Calculated properties

Si0.5Ge0.5(100)-2×1 capped with one Cl per dimer atom, etch step (*Ge)2(*GeCl)SiCl + Cl(g) → (*Ge)2SiCl2 + *GeCl• (Cl• breaking the Si-Ge dimer bond, from the Si side), initial bond lengths at one Si site: Si–Cl 2.04 Å, Si–Ge 2.38, 2.39, 2.46 Å, cell area 1.22 nm²
functional: rev-vdW-DF2//r2SCAN+rVV10
remark: r2SCAN+rVV10 missed its lab check on barriers; its electronic state is in doubt; one random arrangement of the alloy; semilocal DFT tends to lower or remove radicals' barriers
activation barrier (from the start of the path): 0.07 eV
reverse barrier: 0.14 eV

In3AlAs4 [P-43m], Sc on In's site, an ordered alloy
functional: HSE06
only stable charge: 0.00 e